Simulation summary

According to DFT-PBEsol, LiCu3 (No. 221) has a density of states N(E) averaged over approximately E_F ± 0.2 eV of 0.322 states/eV per atom, a mean magnitude of the group velocity on the Fermi surface of 7.654 10⁵ m/s, a Hill-averaged shear modulus G_H of 42.09 GPa, a Hill Young's modulus E_H of 111.8 GPa, an elastic stiffness c11 of 134.9 GPa and an elastic stiffness c12 of 94.73 GPa.
According to r²SCAN+rVV10, SnCdSeTe (R3m) has a density of states N(E) averaged over approximately E_F ± 0.2 eV of 0.089 states/eV per atom.
According to DFT-PBEsol, V4PbC2As (No. 187) (with the lattice vectors of V4GaC2As) has a density of states N(E) averaged over approximately E_F ± 0.2 eV of 0.573 states/eV per atom, a Hill-averaged shear modulus G_H of 129.5 GPa, a Hill Young's modulus E_H of 335.0 GPa, an elastic stiffness c11 of 428.2 GPa, an elastic stiffness c12 of 178.2 GPa and an elastic stiffness c13 of 202.1 GPa.
At the LAK level, MoTiTe4 (P-6m2) shows a density of states N(E) averaged over approximately E_F ± 0.2 eV of 0.201 states/eV per atom.